Simulation summary

r²SCAN gives CrSrN<sub>2</sub> [I-42d] a D<sub>calc</sub> of 4.87 g cm⁻³, a cohesive energy of 4.57 eV/atom and a DOS at the Fermi level of 0.197 per eV per atom.

r2SCAN+U gives NaTlRhMo2O3(PO4)3 [P-1] a magnetic moment per atom of 0.00 Bohr magnetons per atom.